According to r2SCAN meta-GGA, MgBiS2I (C2/m) has a lowest Γ-point phonon frequency excluding acoustic modes (imaginary reported as negative) of 29.73 cm^-1.